First-principles data

We ran HSE06@PBE on a sheet of HfSn2S4Se2 and found that its computed energy gap is 1.39 eV.